At the DFT (r2SCAN) level, interstitial Cr in a-SiN:H with 20 at.% H (charge 0 e, most stable site in each amorphous cell, cell-averaged) (remark: this method missed its lab check; the glass is a bond-switching model; the guest binds to a flaw of the glass in some cells) shows a nearest-neighbour distance from Cr of 1.76 Å.